1. Ru(0001) (clean surface), reaction C2H5S* + H2 → EtSH + H* at a full inhibitor layer of ethanethiol (bound by EtSH → C2H5S* + ½ H2; 6.3 per nm²), 1.57 nm² cell, gas at 10 Pa: transition-state theory on optB88-vdW//r2SCAN+rVV10 (remark: r2SCAN+rVV10 missed its lab check on layers' densities and losses; a lower path may exist; the loss may only thin the layer) log10 of the site-normalized net reaction rate in s⁻¹ at 150 °C, with competing channels neglected -6.5, log10 of the site-normalized net reaction rate in s⁻¹ at 250 °C, with competing channels neglected -4.6, log10 of the site-normalized net reaction rate in s⁻¹ at 350 °C, with competing channels neglected -3.3, log10 of the site-normalized net reaction rate in s⁻¹ at 450 °C, with competing channels neglected -2.3
2. a-Si3N4 with 4.3 NH2/nm² and 4.3 NH/nm², reaction N-H* + HfCp(NMe2)3 → N-Hf(C5H5)(NMe2)2* + HNMe2 (HfCp(NMe2)3 = (cyclopentadienyl)tris(dimethylamido)hafnium) at a full inhibitor layer of butyltrihydroxysilane (bound by Si(nBu)(OH)3 + NH2* → SiC4H11O3* + NH3; 3.4 per nm²), less one molecule per cell,, 1.16 nm² cell, gas at 10 Pa: transition-state theory on HSE06-D3(BJ)//r2SCAN+rVV10 (remark: not checked against measurements; an unconfirmed saddle; its edge-sharing tetrahedra may be unusually reactive; one patch of a glass that a learned potential made; the reference layer relaxed to a lower form; the slab has a lower form; with estimated vibrations) log10 of the site-normalized net reaction rate in s⁻¹ at 150 °C, with competing channels neglected -19.9, log10 of the site-normalized net reaction rate in s⁻¹ at 250 °C, with competing channels neglected -16.9, log10 of the site-normalized net reaction rate in s⁻¹ at 350 °C, with competing channels neglected -14.9
3. methylated amorphous SiO2 (a model of SiOCH), with 2.8 Si-CH3 and 1.4 OH per nm², reaction O-H* + RuCpEt(CO)2 → O-RuEt(CO)2* + CpH (RuCpEt(CO)2 = dicarbonyl(cyclopentadienyl)(ethyl)ruthenium), 1.45 nm² cell, gas at 10 Pa: transition-state theory on ωB97M-V//r2SCAN+rVV10 (remark: r2SCAN+rVV10 missed its lab check on sticking probabilities; one patch of a glass that a learned potential made; the slab may have a lower form) log10 of the site-normalized net reaction rate in s⁻¹ at 150 °C, with competing channels neglected -13.1, log10 of the site-normalized net reaction rate in s⁻¹ at 250 °C, with competing channels neglected -10.0, log10 of the site-normalized net reaction rate in s⁻¹ at 350 °C, with competing channels neglected -8.2, log10 of the site-normalized net reaction rate in s⁻¹ at 450 °C, with competing channels neglected -7.1
4. amorphous Al2O3 with 7.2 OH per nm², reaction [C4H12NSi]* + Mo(MeCp)(CO)2(NO) → [C4H12NSi]Mo(MeCp)(CO)(NO)* + CO (Mo(MeCp)(CO)2(NO) = dicarbonyl(methylcyclopentadienyl)(nitrosyl)molybdenum) at a full inhibitor layer of bis(dimethylamino)dimethylsilane (bound by SiMe2(NMe2)2 + H* → SiC4H12N* + C2H7N; 1.8 per nm²), 1.11 nm² cell, gas at 10 Pa: transition-state theory on optB88-vdW//r2SCAN+rVV10 (remark: not checked against measurements; an unconfirmed saddle; one patch of a glass that a learned potential made; the slab has a lower form; with estimated vibrations) log10 of the site-normalized net reaction rate in s⁻¹ at 150 °C, with competing channels neglected -17.0, log10 of the site-normalized net reaction rate in s⁻¹ at 250 °C, with competing channels neglected -14.3, log10 of the site-normalized net reaction rate in s⁻¹ at 350 °C, with competing channels neglected -12.4
5. amorphous HfO2 with 6.7 OH per nm², reaction O-H* + Hf(NMe2)4 → O-Hf(NMe2)3* + HNMe2 (Hf(NMe2)4 = tetrakis(dimethylamido)hafnium) at a full inhibitor layer of 1,2,4-triazole (bound by triazole + OH* → C2H2N3* + H2O; 4.2 per nm²), less one molecule per cell,, 1.19 nm² cell, gas at 10 Pa: transition-state theory on r2SCAN+rVV10 (remark: not checked against measurements; from a constrained structure, not a true saddle; one patch of a glass that a learned potential made; the top may be a constrained point on the way into the layer; with estimated vibrations) log10 of the site-normalized net reaction rate in s⁻¹ at 150 °C, with competing channels neglected -1.6, log10 of the site-normalized net reaction rate in s⁻¹ at 250 °C, with competing channels neglected -2.8, log10 of the site-normalized net reaction rate in s⁻¹ at 350 °C, with competing channels neglected -3.6
6. Mo(110) (clean surface), reaction Hf(NMe2)4 → Hf(NMe2)3* + NMe2* (Hf(NMe2)4 = tetrakis(dimethylamido)hafnium) at a full inhibitor layer of pyridine (bound by pyridine → C5H4N* + ½ H2; 4.6 per nm²), less one molecule per cell,, 1.54 nm² cell, gas at 10 Pa: transition-state theory on r2SCAN+rVV10 (remark: not checked against measurements; with estimated vibrations) log10 of the site-normalized net reaction rate in s⁻¹ at 150 °C, with competing channels neglected -20.8, log10 of the site-normalized net reaction rate in s⁻¹ at 250 °C, with competing channels neglected -18.0, log10 of the site-normalized net reaction rate in s⁻¹ at 350 °C, with competing channels neglected -16.2
7. W(110) (clean surface), reaction MoO2Cl2 → MoO2Cl* + Cl* at a full inhibitor layer of butanethiol (bound by BuSH → C4H9* + S* + ½ H2; 2.7 per nm²), less one molecule per cell,, 1.48 nm² cell, gas at 10 Pa: transition-state theory on r2SCAN+rVV10 (remark: not checked against measurements; an upper limit; with estimated vibrations) log10 of the site-normalized net reaction rate in s⁻¹ at 250 °C, with competing channels neglected 4.2, log10 of the site-normalized net reaction rate in s⁻¹ at 400 °C, with competing channels neglected 4.2, log10 of the site-normalized net reaction rate in s⁻¹ at 550 °C, with competing channels neglected 4.1